Simulation summary

rev-vdW-DF2 predicts that CpRu(CO)2Et* → CpRu(CO)2(C2H4)* + H* on Ru(10-15) with 8.9 NH per nm² preadsorbed (in-plane cell area 1.69 nm²) (remark: this method missed its lab check on clean surfaces' barriers; it binds differently on the clean surface) has an energy of the transition state less that on the clean surface, both relative to the gas of 1.45 eV.
RPBE//rev-vdW-DF2 gives the surface reaction CH3CH(CH3)OH* → CH3CH(CH2)OH* + H* over Rh(111) in the presence of 1.9 adsorbed acac groups per nm² (1.57 nm² cell, acac: acetylacetonate) (remark: the clean surface's cell may differ in width) an energy of the transition state less that on the clean surface, both relative to the gas of 0.27 eV.
optB88-vdW//rev-vdW-DF2 gives the surface reaction HCHO* → HCO* + H* over Ir(111) in the presence of 3.1 adsorbed acac groups per nm² (1.61 nm² cell, acac: acetylacetonate) (remark: the same calculation in rev-vdW-DF2 missed its lab check on clean surfaces' barriers; the layer has a lower arrangement that the search missed; the layer rearranges into a higher form than its reference, and a lower one may exist; the search may have missed a lower arrangement of the layer; the saddle is mainly another motion than the bond's breaking; the clean surface's cell may differ in width; the clean surface's value is doubtful) an energy of the transition state less that on the clean surface, both relative to the gas of 0.20 eV.
optB88-vdW//rev-vdW-DF2 gives the step H2O* + Cl* → HCl* + OH* on Mo(110) with a preadsorbed Cl coverage of 5.3 nm⁻² (in-plane cell area 1.12 nm²) (remark: the same calculation in rev-vdW-DF2 missed its lab check on clean surfaces' barriers; the saddle has no imaginary mode on a rigid slab; the layer rearranges into a higher form than its reference, and a lower one may exist; the clean surface's value is doubtful) an energy of the transition state less that on the clean surface, both relative to the gas of 0.29 eV.
r2SCAN+rVV10//rev-vdW-DF2 gives the reaction SiH4* → SiH3* + H* on Co/Si-terminated CoSi(100) precovered with 1.9 (Cp) per nm² (in-plane cell area 1.56 nm²) (remark: the same calculation in rev-vdW-DF2 missed its lab check on clean surfaces' barriers; the slab's lower magnetic state isn't used; the clean surface's value is doubtful; the clean surface's cell may differ in width) an energy of the transition state less that on the clean surface, both relative to the gas of 0.00 eV.